Computed values

formula	method	bandgap temperature coefficient dE_g/dT at room temperature [meV/K]	zero-point motion correction to the bandgap [meV]	total bandgap shift (zero-point + thermal) at room temperature [meV]	Eg(300 K) − Eg(0 K) [meV]	directionally averaged high-frequency permittivity
chalcopyrite GaAlAs2	r²SCAN	-0.52	-93	-193	-100	9.70